Computed values

[DFT-HSE06] orthorhombic Al6Mn, [010] axis strained uniaxially by -2.4%: cell volume per atom = 15 Å³ per atom
[DFT-r2SCAN] MnPd6Zr in P4/mmm: magnetic moment = 0.6 μ_B/atom
[DFT-PBEsol] Ni2PtRu3 in P3m1: cell volume per atom = 13 Å³ per atom
[DFT-r2SCAN] MnPt12Ti3 in Im-3m, fixed MnCr3Pt12 cell: mean distance to the closest neighbouring atom = 2.741 angstrom, mean distance between the titanium site and the 12 closest atoms = 2.751 angstrom